Simulation summary

Within r2SCAN+rVV10, InSr₃As₃ (Pnma, orthorhombic) is found to have a mean Bader effective charge QB of Sr of 1.42 e, a mean Bader effective charge QB of In of 0.57 e and a mean Bader effective charge QB of As of -1.61 e.
Within r2SCAN+rVV10, C₁₃HF₉N₂ (P1̄, triclinic) is found to have a mean Bader effective charge QB of C of 0.54 e, a mean Bader effective charge QB of H of 0.53 e, a mean Bader effective charge QB of N of -0.78 e and a mean Bader effective charge QB of F of -0.66 e.
Within r²SCAN, ZnRb₂O₂ (P2₁/c, monoclinic) is found to have a mean Bader effective charge QB of Rb of 0.81 e, a mean Bader effective charge QB of Zn of 1.10 e and a mean Bader effective charge QB of O of -1.36 e.
Y2InP (R-3m) was studied in r2SCAN+rVV10, where its mean Bader effective charge QB of Y equals 1.67 e, its mean Bader effective charge QB of In equals -1.37 e and its mean Bader effective charge QB of P equals -1.98 e.
Within r²SCAN, Rh₂CaB₂ (Fddd, orthorhombic) is found to have a mean Bader effective charge QB of Ca of 1.46 e, a mean Bader effective charge QB of Rh of -0.64 e and a mean Bader effective charge QB of B of -0.09 e.
Ba2In4Ga3Al (P-4m2) was studied in r²SCAN, where its mean Bader effective charge QB of Ba equals 1.24 e, its mean Bader effective charge QB of In equals -0.36 e, its mean Bader effective charge QB of Ga equals -0.45 e and its mean Bader effective charge QB of Al equals 0.33 e.
Within r2SCAN+rVV10, Ag₃K₂CsP₂ (R3̄m, rhombohedral) is found to have a mean Bader effective charge QB of Cs of 0.72 e, a mean Bader effective charge QB of K of 0.77 e, a mean Bader effective charge QB of Ag of -0.10 e and a mean Bader effective charge QB of P of -0.99 e.
Within r²SCAN, AlNi₆Hf (P4/mmm, tetragonal) is found to have a mean Bader effective charge QB of Hf of 1.60 e, a mean Bader effective charge QB of Ni of -0.60 e and a mean Bader effective charge QB of Al of 1.99 e.
Within r²SCAN, Zn₅Mg₆Sr₃ (Pmmn, orthorhombic) is found to have a mean Bader effective charge QB of Sr of 1.25 e, a mean Bader effective charge QB of Mg of 1.16 e and a mean Bader effective charge QB of Zn of -2.15 e.
C₆H₄Ag₂N₄ (P2₁/c, monoclinic) was studied in r2SCAN+rVV10, where its mean Bader effective charge QB of Ag equals 0.51 e, its mean Bader effective charge QB of C equals 0.30 e, its mean Bader effective charge QB of N equals -0.80 e and its mean Bader effective charge QB of H equals 0.10 e.
Within r²SCAN, Pd₃HgO₆ (Cmmm, orthorhombic) is found to have a mean Bader effective charge QB of Hg of 1.12 e, a mean Bader effective charge QB of Pd of 1.33 e and a mean Bader effective charge QB of O of -0.85 e.
Nb₂Ta₂Ti₃ (C2/m, monoclinic) was studied in r²SCAN, where its mean Bader effective charge QB of Ti equals 0.82 e, its mean Bader effective charge QB of Ta equals -0.69 e and its mean Bader effective charge QB of Nb equals -0.54 e.
Ti₆BN₃ (P2₁/m, monoclinic) was studied in r²SCAN, where its mean Bader effective charge QB of Ti equals 1.27 e, its mean Bader effective charge QB of B equals -1.97 e and its mean Bader effective charge QB of N equals -1.88 e.
C₈H₁₂O₅ (P1̄, triclinic) was studied in r2SCAN+rVV10, where its mean Bader effective charge QB of C equals 0.43 e, its mean Bader effective charge QB of H equals 0.11 e and its mean Bader effective charge QB of O equals -0.95 e.
Within r²SCAN, NbRhPt (Cmcm) is found to have a mean Bader effective charge QB of Nb of 1.47 e, a mean Bader effective charge QB of Rh of -0.48 e and a mean Bader effective charge QB of Pt of -0.99 e.
FeSr₂SbO₆ (P1̄, triclinic) was studied in r2SCAN+U, where its mean Bader effective charge QB of Sr equals 1.63 e, its mean Bader effective charge QB of Fe equals 1.97 e, its mean Bader effective charge QB of Sb equals 3.05 e and its mean Bader effective charge QB of O equals -1.38 e.